We ran DFT-PBEsol on ordered W0.5Mo0.5Si2 (#3) (under biaxial strain of +1% in the (100) plane) and found that its lattice constant a is 4.558 Å, its lattice constant b is 6.656 Å, its unit cell dimension c is 8.017 Å, its density is 8.030 g/cm^3, its average nearest-neighbor distance is 2.574 Å and its minimum first-shell distance around W is 2.588 Å.